{"formula": "In2GaAlP4", "sg": "Cm", "xc": "PBEsol", "theoretical electronic band gap [eV]": 1.1, "expt.": "Al0.25Ga0.25In0.5P (alloy, F-43m): band gap = 2.25 eV (disordered alloy, at direct-indirect crossover composition)"}
{"formula": "NW", "sg": "No. 194", "xc": "PBEsol", "mean density of states in a window of roughly ±0.4 eV centred on E_F [states/eV per atom]": 0.411}
{"formula": "MoSeTe", "case": "freestanding sheet, 2L, θ = 180°, Se atop Mo", "xc": "HSE06", "theoretical minimum vertical band gap [eV]": 1.300}
{"formula": "ordered Hf0.25Zr0.25Ti0.5Si0.5Ge0.5", "sg": "No. 6", "case": "SL with (m, n) = (1, 1)", "xc": "r²SCAN", "mass density [g/cm³]": 7.082, "average distance from each atom to its closest neighbor [Å]": 2.574, "lattice constant a [Å]": 5.196, "cell length b [Å]": 3.753, "unit cell dimension c [Å]": 6.817, "β (conventional cell) [deg]": 90.12}
{"formula": "ordered ScGa0.5Al0.5O3", "sg": "No. 146", "xc": "PBE", "ΔE_f [eV/atom]": -2.9}
{"formula": "C2CrTaTi2", "sg": "No. 194", "xc": "PBEsol", "ΔE_f [eV/atom]": -0.5}
{"formula": "ordered PbHf0.5Zr0.5O3", "sg": "No. 99", "case": "SL with (m, n) = (1, 1)", "xc": "PBEsol", "ΔE_f [eV/atom]": -2.6}
{"formula": "CsSnIClBr", "sg": "Pmmm", "case": "1 + 1 superlattice", "xc": "MS2", "directionally averaged hole effective mass (harmonic mean) [m_0]": 0.046}
{"formula": "AsGa4In2PSb4", "sg": "No. 156", "case": "SL with (m, n) = (1, 1)", "xc": "PBE", "remark": "doubtful: it includes the strain energy of another functional's geometry", "ΔE_f [eV/atom]": -0.2}
{"formula": "Sb2SeTe2", "case": "freestanding sheet, parallel-stacked bilayer, Te on top of Te", "xc": "PBE+D3(BJ)", "bilayer E_bind per unit area [J/m²]": 0.448}
{"formula": "ordered GaSb0.5As0.5", "sg": "No. 31", "case": "SL with (m, n) = (4, 4)", "xc": "PBE", "mass density [g/cm³]": 5.190, "average distance from each atom to its closest neighbor [Å]": 2.558, "lattice constant a [Å]": 4.242, "cell length b [Å]": 17.01, "unit cell dimension c [Å]": 5.964, "mean separation ⟨d⟩ between antimony and its 4 closest neighbors [Å]": 2.658}
{"formula": "AsGa3PSb", "sg": "No. 156", "xc": "PBEsol", "average volume per atom [Å³/atom]": 24}
{"formula": "PtPdTe2SeS", "sg": "Pm", "case": "1 + 1 superlattice", "xc": "r²SCAN", "mean density of states in a window of roughly ±0.4 eV centred on E_F [states/eV per atom]": 0.337}
{"formula": "ordered Ga0.5Al0.5As", "sg": "No. 8", "xc": "PET-MAD-S 1.6 (machine-learned potential)", "ΔE_f [eV/atom]": -0.5}
{"formula": "ordered RuNiGe0.5Si1.5", "sg": "No. 6", "xc": "MACE-MPA-0 (machine-learned potential)", "Debye temperature derived from elastic moduli [K]": 479.0}
{"formula": "cubic AlLaO3", "sg": "No. 221", "xc": "r²SCAN", "electron effective mass m* [m_0]": 0.56}